DFT results

DyGaSb$_2$ (Cmcm, no. 63) was studied in r2SCAN, where its energy release (−ΔE) on reactive uptake of O$_2$ equals 9.53 eV per molecule and its O$_2$ uptake by weight in the first reaction step equals 3.4 %.
selenium monosulfide (Se$_4$S$_4$) (P2/c, no. 13) was studied in r2SCAN+rVV10 (remark: the crystal is unstable), where its energy release (−ΔE) on reactive uptake of O$_2$ equals 3.25 eV per molecule.
Within r2SCAN+rVV10, K$_3$Sb$_2$Te$_3$ (R3, no. 146) (remark: the crystal is unstable) is found to have an energy release (−ΔE) on reactive uptake of O$_2$ of 5.94 eV per molecule.
Sm$_2$SnS$_5$ (Pbam, no. 55) was studied in r2SCAN, where its energy release (−ΔE) on reactive uptake of O$_2$ equals 5.43 eV per molecule and its O$_2$ uptake by weight in the first reaction step equals 1.6 %.
Within r2SCAN+rVV10, Na$_2$CdTiS$_4$ (P2/c, no. 13) (remark: the crystal is unstable) is found to have an energy release (−ΔE) on reactive uptake of O$_2$ of 5.47 eV per molecule.
CsPSe$_4$ (C2/m, no. 12) was studied in r2SCAN+rVV10 (remark: the crystal is unstable), where its energy release (−ΔE) on reactive uptake of O$_2$ equals 6.82 eV per molecule.
Within r2SCAN+rVV10, Rb2CuVSe4 (Fddd) is found to have an energy release (−ΔE) on reactive uptake of O$_2$ of 4.89 eV per molecule and an O$_2$ uptake by weight in the first reaction step of 5.3 %.
cubic double perovskite Ba$_2$ScOsO$_6$ (species: O2, start: crystal) was studied in r2SCAN, where its energy release (−ΔE) on reactive uptake of O$_2$ equals 0.58 eV per molecule and its O$_2$ uptake by weight in the first reaction step equals 4.0 %.